First-principles data

cobalt monosilicide (P2_13, cubic), stoichiometric composition by r²SCAN + transition-state theory with r²SCAN vibrations (remark: this method missed its lab check on diffusion in compounds; the vibrations' electronic state is unsure; a lower path may exist) => log10 D_Si (cm²/s) at 100 °C, net transport, not tracer -33.8, log10 D_Si (cm²/s) at 300 °C, net transport, not tracer -22.2, log10 D_Si (cm²/s) at 400 °C, net transport, not tracer -19.0, diffusion prefactor D0 for net transport of silicon, not tracer 0.3 cm²/s
palladium silicide (P-62m, hexagonal), 0.2 at% Si above stoichiometry by r²SCAN + transition-state theory with r²SCAN vibrations (remark: this method missed its lab check on diffusion in compounds; the vibrations may not be converged with the k-points; a lower path may exist; the crystal distorts easily, so it may depend on the cell; may be far off, as the crystal is nearly unstable) => lg(D⊥c/(cm²/s)) of Si, net-transport non-tracer diffusivity, T = 100 °C -32.3, lg(D⊥c/(cm²/s)) of Si, net-transport non-tracer diffusivity, T = 300 °C -21.6, lg(D⊥c/(cm²/s)) of Si, net-transport non-tracer diffusivity, T = 400 °C -18.7, D0 of Si for net transport (not tracer), ⟂ c 0.02 cm²/s